gaseous SbMe2(tBu)⁺, doublet, cation of: (tert-butyl)dimethylantimony by ωB97X-D3(BJ) -> shortest center-to-ligand Sb-C distance 2.105 Å, maximum centre-to-ligand Sb–C distance 2.166 Å, smallest C–Sb–C bond angle 105 deg, largest angle subtended at Sb by two C atoms 110 deg